compound; method; depth of the first electron [eV]; relaxation energy of the first electron [eV]; correlation energy U [eV]; binding energy [eV]
3-fold V_O beside both dopants in (Ta, Y) co-doped polar HfO2 with Δμ(O) = −2 eV; DFT-HSE06; 2.80; 1.09; 0.673; 0.0695